Simulation summary

DFT (LDA) gives Au3SbSe4 (I-42m, no. 121) a density of states within about 0.4 eV of the Fermi level of 0.461 states/eV per atom.

DFT-r2SCAN gives CuMg3Zn2 (Amm2) a density of states within about 0.4 eV of the Fermi level of 0.299 states/eV per atom and a highest zone-centre vibration of the computed cell of 316.6 cm⁻¹.

DFT-PBEsol gives Pd3NiNb4Ta4 (I4mm, no. 107) (P = 1.5 GPa) a density of states within about 0.4 eV of the Fermi level of 0.772 states/eV per atom.

BEEF-vdW gives orthorhombic SnTi3 a density of states within about 0.4 eV of the Fermi level of 1.215 states/eV per atom.

DFT-HSE06 gives Sc9Hf2Zr (Immm) (-0.75% uniaxial strain along [010]) a density of states within about 0.4 eV of the Fermi level of 1.240 states/eV per atom, an energy relative to the unstrained cell of 0.168 meV/atom and a uniaxial stress, positive in tension of -0.307 GPa.

DFT-HSE06 predicts that MgCdB4 (Pmmm) has a density of states within about 0.4 eV of the Fermi level of 0.162 states/eV per atom and an energy of mixing from MgB2 and CdB2 in the P6/mmm structure of 8.029 meV/atom.

r2SCAN+SOC predicts that Y6Mg2AlIn3 (I4mm) has a density of states within about 0.4 eV of the Fermi level of 0.597 states/eV per atom.

optB86b-vdW predicts that Al2CoTi2 (P-1, no. 2) has a density of states within about 0.4 eV of the Fermi level of 0.951 states/eV per atom.

DFT (LDA) gives PbHf10Si (C2/m, no. 12) a density of states within about 0.4 eV of the Fermi level of 0.999 states/eV per atom.

LDA (VWN) predicts that AuMgSrSiGe (C2221, no. 20) has a density of states within about 0.4 eV of the Fermi level of 0.244 states/eV per atom.

TM predicts that La2RuAlO6 (R-3) has a density of states within about 0.4 eV of the Fermi level of 0.361 states/eV per atom, a spin polarisation near the Fermi level of -71.24 % and a largest spin moment on one atom of 0.712 μB.

DFT-r2SCAN predicts that Mg3Hf2Zr4In3 (P-1) has a density of states within about 0.4 eV of the Fermi level of 0.769 states/eV per atom, a highest zone-centre vibration of the computed cell of 274.3 cm⁻¹ and an energy of mixing from MgZr2In and MgHf2In in the P4/mmm structure of -1.504 meV/atom.

DFT-r2SCAN predicts that rock-salt gallium telluride has a density of states within about 0.4 eV of the Fermi level of 0.350 states/eV per atom.

AM05 predicts that AlB5P5As (Pm, no. 6) (uniaxially strained by -1% along [010]) has a density of states within about 0.4 eV of the Fermi level of 0.074 states/eV per atom.

SG4 predicts that Ba3SrIn4N4 (I4mm) has a density of states within about 0.4 eV of the Fermi level of 0.234 states/eV per atom and an energy of mixing from SrInN and BaInN in the P4/nmm structure of 11.19 meV/atom.

TM gives PbSnGeCSi8 (P1, no. 1) a density of states within about 0.4 eV of the Fermi level of 0.123 states/eV per atom.

optB86b-vdW gives Ge6SiC (Pm) a density of states within about 0.4 eV of the Fermi level of 0.154 states/eV per atom.

DFT-PBEsol gives CuLa2 (Pnnm, no. 58) a density of states within about 0.4 eV of the Fermi level of 1.447 states/eV per atom, a highest zone-centre vibration of the computed cell of 146.8 cm⁻¹, a Drude plasma energy (mean over directions) of 2.995 eV and a resistivity times mean free path, ρλ (mean over directions) of 16.04 10⁻¹⁶ Ω m².

DFT-PBEsol predicts that InIrO4 (P21/c, no. 14) has a density of states within about 0.4 eV of the Fermi level of 0.529 states/eV per atom.

WC gives NiReNb10 (I4/mmm, no. 139) a density of states within about 0.4 eV of the Fermi level of 0.979 states/eV per atom.

DFT-r2SCAN gives Ag2CuBa3O6 (C2/m, no. 12) a density of states within about 0.4 eV of the Fermi level of 0.194 states/eV per atom, a highest zone-centre vibration of the computed cell of 478.4 cm⁻¹ and an energy of mixing from BaCuO2 and BaAgO2 in the P4/mmm structure of -12.38 meV/atom.

r2SCAN+SOC gives rock-salt indium monoselenide (Fm-3m, no. 225) a density of states within about 0.4 eV of the Fermi level of 0.449 states/eV per atom.

vdW-DF predicts that B2 RuZr (Pm-3m, no. 221) has a density of states within about 0.4 eV of the Fermi level of 0.414 states/eV per atom.

DFT (LDA) predicts that Ag4BC (P4/mmm, no. 123) has a density of states within about 0.4 eV of the Fermi level of 0.479 states/eV per atom.